Computed values

Crystal, Case, Method, Remark, Log10 of the rate constant of the reaction from the adsorbed state in s⁻¹ (250 °C)
"methylated amorphous SiO2 (a model of SiOCH), with 2.8 Si-CH3 and 1.4 OH per nm²", "reaction [CH3O3S]* + Ru(tmm)(CO)3 → [CH3O3S]Ru(tmm)(CO)2* + CO (Ru(tmm)(CO)3 = tricarbonyl(trimethylenemethane)ruthenium) at a full inhibitor layer of methanesulfonic acid (bound by MeSO3H + OH* → CH3SO3* + H2O; 0.7 per nm²), 1.45 nm² cell, gas at 10 Pa", transition-state theory on ωB97M-V//r²SCAN+rVV10, not checked against measurements; an unconfirmed saddle; one patch of a glass that a learned potential made; the slab may have a lower form; with estimated vibrations, -4.1